First-principles data

Crystal & Method & Remark & Work of separation [J/m²] \\
\hline
Σ7 (321) twin boundary in B20 CoSi & RPBE & not checked against measurements & 2.81 \\